Calculated properties

TPSS predicts that ScInAl4N6 in Cm (remark: doubtful: it includes the strain energy of another functional's geometry) has a heat of formation of -1.24 eV per atom.